GGA-PBEsol gives MgPb2Se2Te [Imm2] (biaxially strained by +1.5% in the (010) plane, cell otherwise fixed) a ⟨dNN⟩ of 2.924 Å, a shortest Pb–neighbor distance in the first coordination shell of 2.997 Å and a first-shell Pb bond distance (max.) of 3.295 Å. GGA-PBE predicts that GeSiN2O [Cm] (uniaxial strain ∥ [010]: -1.5%) has a calculated smallest direct gap of 3.385 eV. r²SCAN gives nickel monosilicide (NiSi) [Pmmn] (+2.4% uniaxial deformation along [010], cell otherwise fixed) a lowest zone-center optical phonon frequency (negative if imaginary) of 169.8 1/cm. GGA-PBE predicts that HfNb4N5 (hafnium niobium nitride) [Immm] (pressurized to 10 GPa) has a DOS within ~0.2 eV of EF of 0.339 states/eV per atom. LAK predicts that titanium orthosilicate (TiSiO4) [F-43m] (biaxially strained by +1.5% in the (001) plane) has an average volume per atom of 20.8 Å³ per atom. GGA-PBE gives t-zirconium(IV) oxide a calculated band gap of 4.06 eV. When it is measured, the band gap is 5.8 eV (tetragonal). GGA-PBEsol predicts that Cs2NaAgF6 (cesium sodium silver fluoride) [Fm-3m] has a lowest zone-center optical phonon frequency (negative if imaginary) of -80.46 1/cm. SevenNet-l3i5 (machine-learned potential) gives ordered Si0.25Ge0.75 [P3m1] a lowest zone-center optical phonon frequency (negative if imaginary) of 53.20 1/cm. GGA-PBEsol gives CoNiSi2 (cobalt nickel silicide) [Pmn21] (biaxially strained by +3% in the (100) plane) an a-axis lattice constant of 2.979 Å, a lattice parameter b of 5.320 Å, a c-axis length of 5.891 Å, a density of 6.181 g/cm^3, a ⟨dNN⟩ of 2.272 Å and a shortest Si–neighbor distance in the first coordination shell of 2.260 Å. GGA-PBEsol predicts that TiYAl2O6 (titanium yttrium aluminum oxide) [R32] has a density of 4.923 g/cm^3, a ⟨dNN⟩ of 1.921 Å, an a-axis lattice constant of 5.158 Å, a c-axis length of 12.59 Å and a ⟨d⟩ from the Ti site to its 3 NNs of 2.009 Å. GGA-PBEsol gives CdAuAlO4 (cadmium gold aluminum oxide) [R3m] an average volume per atom of 12.4 Å³ per atom. GGA-PBEsol gives wurtzite magnesium monosulfide (hexagonal wurtzite as starting point) a calculated band gap of 3.31 eV. CHGNet 0.3.0+D3(BJ) (machine-learned potential) predicts that W2MoS6 (tungsten molybdenum sulfide) [Cm] has an average volume per atom of 17.6 Å³ per atom. GGA-PBEsol predicts that Ga4SbAs3 [P-43m] (-3% uniaxial strain along [110]) has a strain energy per atom of 7.186 meV per atom and a uniaxial tensile stress (negative in compression) of -3.222 GPa. GGA-PBEsol predicts that InGa2N2Sb [P3m1] has a DOS within ~0.2 eV of EF of 0.213 states/eV per atom. optB88-vdW predicts that TaSSe [P-6m2] has an average volume per atom of 21.4 Å³ per atom.